Compound, Symmetry, System, Functional, Remark, Result
polar orthorhombic Hf0.5Zr0.5O2(111) thin film (space group Pca2_1) with rhodium (111) top and bottom electrodes shorted together, -, "6 cation planes thick, ordered alloy, fcc Rh strained to fit the film, abrupt single-domain model, polarization counted from cubic fluorite, polarized from bottom to top, with one O vacancy just above cation plane 5 from the bottom (by its place in the cubic fluorite), on a site that is threefold in the bulk, one per 45 Å², neutral cell, planes counted from the interface that the polarization points away from", r2SCAN+rVV10, not checked against measurements; the defect is spread over several sites, electronic density of states D(EF) in cation layer 1 0.050 per eV per cation; electronic density of states D(EF) in cation layer 2 0.0032 per eV per cation; electronic density of states D(EF) in cation layer 3 0.00017 per eV per cation; electronic density of states D(EF) in cation layer 4 0.00031 per eV per cation; electronic density of states D(EF) in cation layer 5 0.0045 per eV per cation; electronic density of states D(EF) in cation layer 6 0.089 per eV per cation
gas-phase dissociative ionization e⁻ + InCl2(StBu) → InCl2⁺ + StBu + 2 e⁻, -, -, r2SCAN-D4//ωB97X-D3(BJ), not checked against measurements, 0 K thermochemical threshold energy 11.01 eV
V_O in a-In-Ga-Zn-O (In:Ga:Zn = 5:1:6), -, "162-atom model no. 5, EF = E_CBM, chemical potential from ½O2", HSE06 (relaxed in HSE06), a learned potential made the glass; not checked against measurements, "formation energy of the most stable site plus percolation barrier for migration, charge +2 3.20 eV"
cubic zirconium nitride (ZrN), Fm-3m, "random substitution of nitrogen by carbon, c = 2.9/100 per lattice site, or 6% relative to N sites only", r2SCAN on PBEsol geometries, -, approximate percentage of the projected density of states at EF on Zr atoms 82 %; approximate percentage of the projected density of states at EF on N atoms 17 %; approximate percentage of the projected density of states at EF on C atoms 1 %
4H-SiC, P63mc, "interstitial H, 4H polytype, charge +1", r2SCAN, such values missed their lab check; the frozen core may make Si's shifts 10 to 20% too large, "initial-state Si 2p BE shift vs. pristine bulk (one atom at 1.9 Å from the defect center, lower-valued of 2 distinct environments there) 0.87 eV; initial-state Si 2p core-level binding energy shift relative to the pristine crystal for an atom 1.9 Å from the defect center (higher value of 2 inequivalent site types at that distance) 0.93 eV; initial-state chemical shift of the silicon 2p binding energy for one atom 2.2 Å from the centre of the defect, referenced to the perfect lattice 0.56 eV; initial-state chemical shift of the silicon 2p binding energy for one atom 2.5 Å from the centre of the defect, referenced to the perfect lattice 0.45 eV; initial-state EB(defective) − EB(pristine) for Si 2p, averaged over 2 atoms 2.8 Å from the defect center 0.39 eV; initial-state chemical shift of the silicon 2p binding energy for one atom 3.0 Å from the centre of the defect, referenced to the perfect lattice 1.01 eV"
"AlN(0001), with NH2 on three in four of the top Al atoms and NH3 on the rest, after replacing 9.0 NH2 per nm² by F", -, "removal of one surface atom as AlF3(g), 1.00 nm² cell", r2SCAN+rVV10, not checked against measurements; an upper bound; the polar slab has an unscreened field, "lowest removal energy found among the sites, with any ligands supplied by the surface 7.89 eV"
diamond-cubic Ge, Fd-3m, "Be on Ge's site, charge -2", r2SCAN + T-matrix, not checked against measurements, frequency of resonant phonon scattering 3.7 THz
formation of surface-bound ethylcyclopentadienyl and SiCl from adsorbed cyclo[C(CH2CH3)(SiCl)CHCHCHCH] on the Si termination of CoSi2(111), -, -, harmonic transition-state theory on rev-vdW-DF2, this method missed its lab check on barriers, log10 k_fwd (s⁻¹) at 200 °C 4.8; log10 k_fwd (s⁻¹) at 300 °C 6.5; log10 k_fwd (s⁻¹) at 400 °C 7.7; log10 of the reverse reaction rate per site in s⁻¹ at unit coverages and 300 °C 3.7
alpha-quartz silica, -, "hydrogen in an interstitial position (H(i)), charge 0, spin 1/2, about C2 symmetry, nucleus: Si with 4 O at 1.61 Å, 3.62 Å from the atom with the most spin, mean of 2 alike", DD-PBE0 on HSE06 geometries, this charge is never the stable one; the isotropic part lacks core polarization, A_iso(²⁹Si) -2.39 MHz; anisotropic ²⁹Si hyperfine constant b (A∥ = a + 2b) -0.42 MHz
"t-Hf0.5Zr0.5O2 (001) slab in vacuum (P42/nmc, 3 cation layers)", -, "Miller indices referred to a 3.6 × 3.6 × 5.2 Å cell, alternating Hf and Zr planes, clean surface", r2SCAN+rVV10, this method missed its lab check, "interlayer relaxation between cation layers 1 and 2 relative to the bulk (numbered from the surface, averaged over both faces) 2.2 %"
Hf-O bond breaking by aqueous H2O2 in the HfF3-OSi(OH)3 cluster model of Hf silicate without splitting the etchant's O-O bond, -, "microsolvated by 3 extra waters, 1 mol/L etchant, metal binds the entering ligand first", ωB97M-V/C-PCM//B3LYP-D4, "this method missed its lab check; includes the metal's uptake of water; the metal may hold too few waters; forms with a further bridge, which can be much lower, were left out", "complexation free energy at 25 °C (reactant complex minus separated reactants) -119.3 kJ/mol; ΔG‡(TS1) vs. separated reactants (Hf–O formation, 25 °C) -95.6 kJ/mol; ΔG(INT1) at 25 °C relative to separated reactants (scissile bond intact, incoming non-water ligand coordinated to the metal) -107.4 kJ/mol; relative Gibbs energy of TS2 (2 H transfers, 25 °C, separated reactants = 0) -58.4 kJ/mol; relative Gibbs energy ΔG of INT2 (bond uncleaved, incoming non-water group bound to the metal, 25 °C, separated reactants as zero) -95.1 kJ/mol; Gibbs energy ΔG of the Hf–O bond-breaking transition state TS3 at 25 °C referenced to infinitely separated reactants -45.9 kJ/mol"
amorphous InGaZnO4, -, "H atom (of a hydroxyl; nearest O at 0.970 and 2.23 Å; its O has Zn at 2.00 Å (which has 4 O), In at 2.17 Å (5 O)) at interstitial H (charge +1; as a hydroxyl; nearest metals Zn at 2.4 Å, Ga at 2.5 Å, In at 2.8 Å, In at 2.9 Å and Zn at 2.9 Å)", HSE06 on r2SCAN geometries, "such values missed their lab check, which had only other elements; a learned potential made the glass; includes a lasting rearrangement of the glass", C_Q(²H) 0.286 MHz; asymmetry parameter η of the electric field gradient tensor 0.02
"surface reaction Al(C2H5)2Cl_ads → Al(C2H5)2_ads + Cl_ads on NiAl(110), Al/Ni termination", -, -, harmonic transition-state theory on r2SCAN+rVV10//rev-vdW-DF2, the same calculation in rev-vdW-DF2 missed its lab check on barriers; no saddle was found on the path, log10 k_fwd (s⁻¹) at 200 °C 12.8; log10 k_fwd (s⁻¹) at 300 °C 13.0; log10 k_fwd (s⁻¹) at 400 °C 13.1; log10 of the reverse reaction rate per site in s⁻¹ at unit coverages and 300 °C 12.8; log10 of the reactive uptake coefficient per gas-surface collision at T = 300 °C 0.0
cyclo[C(CHCH2)CHCHCHCHCH](ads) on Mo(321), -, -, detailed balance with unit sticking on RPBE//rev-vdW-DF2, the same calculation in rev-vdW-DF2 missed its lab check on binding energies, log10 of the desorption rate constant in s⁻¹ at 200 °C -1.4; log10 of the desorption rate constant in s⁻¹ at 300 °C 2.3; log10 of the desorption rate constant in s⁻¹ at 400 °C 4.9
"Sn(NMe2)4 adsorbed on Si(100)-(2×1), with one OH and one H on each dimer, and every OH on the same side of the row", -, "coverage 0.85 per nm², reacted: split into SnC6H19N3 (with H from the surface, on Si) and C2H6N (on Si), 1 Sn-N bond opened", ωB97M-V//r2SCAN+rVV10, not checked against measurements; other products may be lower, "energy of reactive adsorption from the gas phase, negative for exothermic adsorption -1.64 eV"
orthorhombic calcium monosilicide (CaSi), Cmcm, calcium self-interstitial (Ca(i)), RPBE, the same calculation in r2SCAN missed its lab check on diffusion in compounds; a lower path may exist, "migration energy Em (∥ b) 1.29 eV; activation energy for diffusion along b (formation + migration), stoichiometric crystal at 300 °C 5.03 eV"
amorphous InGaZnO_x (In/Ga/Zn molar ratio 2/1/1), -, "Zn atom (bonded to 4 O and 1 H; to 4 O without the defect; 1.88 Å from the defect) at an O vacancy holding one H (charge -1; as H on metal; the missing O was bonded to 3 In and 1 Zn; nearest metals In at 2.0 Å, In at 2.1 Å, Zn at 2.3 Å, In at 2.5 Å and Zn at 3.3 Å)", HSE06 on r2SCAN geometries, "such values missed their lab check; a learned potential made the glass; it may ionize in a larger cell; metals trap two of the electrons, and in HSE06 such forms are almost never as stable as charge +1; includes a lasting rearrangement of the glass", ⁶⁷Zn C_Q -23.2 MHz
"lutetium and tantalum co-doped Hf0.5Zr0.5O2, monoclinic P21/c polymorph, 3.12% and 3.12% of cation sites respectively", -, "cell and ions relaxed to zero stress, single Hf15Zr15LuTaO64 SQS cell", HSE06, not checked against measurements, short lattice constant of the pseudocubic cell 5.141 angstrom; intermediate edge length of the pseudocubic cell 5.186 angstrom; longest pseudocubic lattice constant 5.314 angstrom
the reaction cyclo[C(C(C)(CH2))CH(O)CHC(C)CHCH]* → cyclo[C(C(C)(CH2))CH(O)CC(C)CHCH]* + H* on Ru(0001), -, -, optB88-vdW//rev-vdW-DF2, the same calculation in rev-vdW-DF2 missed its lab check, energy barrier for the surface reaction from the adsorbed initial state 1.48 eV
rutile tin dioxide, -, "substitutional hafnium on the tin site (HfSn), neutral charge state, isotropic average", r2SCAN + T-matrix and Boltzmann transport, this method missed its lab check, "lattice thermal conductivity κL (300 K, 1e17 defects/cm³) 47.1 W/mK; lattice thermal conductivity at 300 K for a defect concentration of 1 × 10¹⁸ cm⁻³ 47.0 W/mK; lattice thermal conductivity (LTC) with 1 × 10^19 defects/cm^3 at T = 300 K 45.8 W/mK; kph (300 K, defect conc. 1e20 cm⁻³) 38.4 W/mK; lattice thermal conductivity at 300 K for a defect concentration of 1 × 10²¹ cm⁻³ 22.3 W/mK"
cyclo[CH(SiH3)CHCHCHCH]* decomposition to (Cp)* and SiH3* over Si-terminated TiSi(210) (indexed with b < c < a), -, -, harmonic transition-state theory on optB88-vdW//rev-vdW-DF2, the same calculation in rev-vdW-DF2 missed its lab check on barriers, log10 k_fwd (s⁻¹) at 200 °C 9.5; log10 k_fwd (s⁻¹) at 300 °C 10.2; log10 k_fwd (s⁻¹) at 400 °C 10.7; log10 of the reverse reaction rate per site in s⁻¹ at unit coverages and 300 °C 4.8; log10 of the reactive uptake coefficient per gas-surface collision at T = 300 °C 0.0
electron-attachment-induced dissociation of gaseous SnCl3(OAc) into Cl and isomerized SnCl2(OAc)⁻, -, -, r2SCAN-D4//ωB97X-D3(BJ), not checked against measurements, 0 K thermochemical threshold energy -0.21 eV
wurtzite GaN, P63mc, "vacancy of Ga next to a vacancy of N, net spin 1 μB at charge +3 and 2 μB at charge +2", r2SCAN, the spin is unsure; may be a broken-symmetry spin state; one charge would lose its carrier to a band; this method missed its lab check, (2+/3+) defect level above the top of the valence band -0.48 eV; (2+/3+) defect level below the bottom of the conduction band 2.84 eV
gas-phase reaction WCl5(py) → WCl5 + pyridine, -, py: pyridine, PBE0-D3(BJ), -, reactant W-N distance to the leaving group 2.268 angstrom; Σ(Wiberg-Mayer bond orders) to the leaving ligand 0.38; relaxed stretching force constant of the bond being broken 125 N/m; Bader fragment charge of the leaving ligand before dissociation 0.14 e; electronic dissociation energy to frozen fragments 184 kJ/mol
baddeleyite (zirconia), -, "substitutional fluorine on the oxygen site next to hydrogen in an interstitial position (F(O)–H(i)), charge 0, at a 3-fold site of O, C1 symmetry, local vibrational mode: the 2nd highest of 3", r2SCAN, -, KE(defect H)/KE(mode) 0.97
gaseous SeF6, -, name: selenium hexafluoride, B2GP-PLYP-D3(BJ)//ωB97X-D3(BJ), -, EA_adiab 3.28 eV
"TiN(100) from a bare start, with 2.8 N per nm² substituted, each by 3 Cl", -, "removal of one surface atom as Ti(g), 0.71 nm² supercell", r2SCAN+rVV10, "not checked against measurements; a rebuilt layer, which a real surface needn't reach; an upper bound", "lowest removal energy found among the sites, with any ligands supplied by the surface 6.79 eV"
uncovered W(110) vs. NH2/NH-terminated amorphous Si3N4 (4.3 and 4.3 per nm² respectively), -, "initial uptake of Mo(CO)6 after the inhibitor trichloro(propyl)silane (100 Pa; a layer with a one-molecule gap in each cell wherever it stays), precursor pressure at the surface 10 Pa", transition-state theory on rev-vdW-DF2//r2SCAN+rVV10 (no better than guessing on published processes), "this method missed its lab check on sticking probabilities; first steps on ideal surfaces, not a film's selectivity; one patch of a glass that a learned potential made; the slab has a lower form; this approach missed its lab check on selectivity; uptake on Si3N4 may be too low; uptake on W(110) is rough", log10 of the uptake selectivity for W(110) over Si3N4 (ratio of rates) at 150 °C 24.1; log10 of the uptake selectivity for W(110) over Si3N4 (ratio of rates) at 250 °C 20.4
isolated neutral He–V atom pair, -, lowest-lying electronic state obtained, scalar-relativistic r2SCAN, -, E_HOMO at R = 0.25 Å -3.56 eV; E_HOMO at R = 0.3 Å -3.65 eV; E_HOMO at R = 0.35 Å -3.63 eV; E_HOMO at R = 0.4 Å -3.50 eV; E_HOMO at R = 0.45 Å -3.30 eV; E_HOMO at R = 0.5 Å -4.67 eV
"B-substituted GaN in the zinc blende structure, with a B cation site fraction of 4.17%", -, "cell and ions relaxed to zero stress, single Ga46B2N48 SQS cell", r2SCAN+rVV10, not checked against measurements, a lattice parameter 4.453 angstrom
t-Hf0.5Zr0.5O2:Sc (P42/nmc) with 6.25% Sc on the cation sublattice and 1.56% charge-compensating V_O on the O sublattice, -, "in-plane lattice fixed to the polar phase's (111) plane at +2% biaxial strain, most stable orientation of this phase, one Hf15Zr15Sc2O63 special quasirandom structure", PBEsol, "not checked against measurements; the tetragonal cell is distorted, and is tetragonal only on average", short lattice constant of the pseudocubic cell 5.079 angstrom; intermediate edge length of the pseudocubic cell 5.101 angstrom; longest pseudocubic lattice constant 5.190 angstrom
"180° polarization domain wall on the (010) plane of orthorhombic HfO2 (space group No. 29, Pca2_1)", -, "with the tetragonal pattern reversed and the polar layers shifted by half a cell, strained across the polar axis by +1.5% along a and 0% along b", r2SCAN+rVV10, not checked against measurements, "calculated energy gap (of a single domain, on the supercell's k-mesh) 4.98 eV; calculated energy gap (with the walls, on the supercell's k-mesh) 4.26 eV; valence band maximum relative to that of a single domain 0.49 eV; CBO relative to a single domain -0.23 eV"